First-principles data

formula  space group  system  theory  change in electron potential energy across the fault in the direction of the cation face [eV]
SiC  P63mc, #186  (0001) I3 (T2) stacking fault  LDA on r²SCAN geometries  -0.250
CdTe  F-43m, #216  intrinsic SF on (111), 2% biaxial tensile strain in the plane  HSE06 on r²SCAN geometries  0.034